DFT results

| crystal | symmetry | case | theory | remark | result |
|---|---|---|---|---|---|
| subsurface N_i in WSi2(112) (tetragonal, Si termination) | - | 4 N adatoms per cell (4.8 nm⁻²), the most weakly bound one moved to its preferred subsurface site no deeper than 2.15 Å while the rest remain adsorbed | r2SCAN+rVV10 on rescaled rev-vdW-DF2 geometries | the same calculation in rev-vdW-DF2 missed its lab check on pure metals | E_rel with respect to N_ads 1.79 eV |
| Cu2O | Pn-3m | Cl on O's site next to Cl on O's site, in its lowest form at each charge | HSE | the supercell may bias an open shell's anisotropy; not checked against measurements | (dE_f/dε_∥)_min over orientations, (001) biaxial strain, tension positive, q = +1, E_F = E_VBM -35 meV/%; biaxial strain coefficient of the defect formation energy ((001) plane, tensile positive), highest value over all orientations, charge state +1, Fermi energy at the valence-band edge -32 meV/%; strain derivative of the defect formation energy for uniaxial stress along [110] (tensile strain positive), charge state +1, E_F at the VBM, minimum over defect orientations -63 meV/%; max ∂E_form/∂ε for [110] uniaxial stress, tension positive, maximum taken over orientations, charge state q = +1, ε_F = VBM 41 meV/% |
| adsorbed cyclo[CHCHCHCHCHCHCHCH] on η2-phase CuAl(001) with Al/Cu termination (lattice axes ordered b < c < a) | - | - | detailed balance with unit sticking on RPBE//rev-vdW-DF2 | the same calculation in rev-vdW-DF2 missed its lab check on binding energies | log10 of the desorption rate constant in s⁻¹ at 200 °C 6.2; log10 of the desorption rate constant in s⁻¹ at 300 °C 8.2; log10 of the desorption rate constant in s⁻¹ at 400 °C 9.6 |
| single Rh adatom at a close-packed step on vicinal Pt(100) | - | - | transition-state theory on RPBE with r2SCAN+rVV10's prefactor | the same calculation in r2SCAN+rVV10 missed its lab check on barriers; functionals disagree on its spin | hopping rate per path for step descent at 25 °C 2.2e-07 s⁻¹; hopping rate per path for step descent at 100 °C 0.0016 s⁻¹; hopping rate per path for step descent at 250 °C 40 s⁻¹; hopping rate per path for step descent at 400 °C 11000 s⁻¹ |